Simulation summary

1. MgBaPF [P4/nmm], hole carriers: r2SCAN+SOC Seebeck coefficient at 300 K (doping 1e+18 per cm³) 642 μV/K, Seebeck coefficient at 300 K (doping 1e+19 per cm³) 444 μV/K, Seebeck coefficient at 300 K (doping 1e+20 per cm³) 253 μV/K, Seebeck coefficient at 300 K (doping 1e+21 per cm³) 84 μV/K
2. Ag₃SbO₄ [P4₁22], hole carriers: r2SCAN+SOC (remark: The undoped crystal's own electrons and holes change the coefficient by 10 μV/K or more up to 10¹⁹ per cm³ at 300 K, up to 10²⁰ at 600 K and up to 10²¹ at 900 K, and the second set's often at heavier doping and lower temperature too. Those values, of which some even have their sign reversed, hang on the gap, and on giving electrons and holes the same relaxation time. r2SCAN usually makes a gap too narrow. HSE06 gives these bands a gap of 1.04 eV) Seebeck coefficient at 300 K (doping 1e+18 per cm³) 74 μV/K, Seebeck coefficient at 300 K (doping 1e+19 per cm³) 464 μV/K, Seebeck coefficient at 300 K (doping 1e+20 per cm³) 287 μV/K, Seebeck coefficient at 300 K (doping 1e+21 per cm³) 121 μV/K
3. Pb₈InRb₅ [R3̄m], hole carriers: r2SCAN+SOC (remark: The undoped crystal's own electrons and holes change the coefficient by 10 μV/K or more up to 10¹⁹ per cm³ at 600 K and up to 10²⁰ at 900 K, and the second set's often at heavier doping and lower temperature too. Those values hang on the gap, and on giving electrons and holes the same relaxation time. r2SCAN usually makes a gap too narrow. HSE06 gives these bands a gap of 0.51 eV) Seebeck coefficient at 300 K (doping 1e+18 per cm³) 557 μV/K, Seebeck coefficient at 300 K (doping 1e+19 per cm³) 361 μV/K, Seebeck coefficient at 300 K (doping 1e+20 per cm³) 176 μV/K, Seebeck coefficient at 300 K (doping 1e+21 per cm³) 35 μV/K
4. In₄HgP₄S [R3m], hole carriers: r2SCAN+SOC (remark: The undoped crystal's own electrons and holes change the coefficient by 10 μV/K or more up to 10¹⁸ per cm³ at 900 K, and the second set's often at heavier doping and lower temperature too. Those values hang on the gap, and on giving electrons and holes the same relaxation time. r2SCAN usually makes a gap too narrow. HSE06 gives these bands a gap of 1.16 eV) Seebeck coefficient at 300 K (doping 1e+18 per cm³) 468 μV/K, Seebeck coefficient at 300 K (doping 1e+19 per cm³) 279 μV/K, Seebeck coefficient at 300 K (doping 1e+20 per cm³) 123 μV/K, Seebeck coefficient at 300 K (doping 1e+21 per cm³) 46 μV/K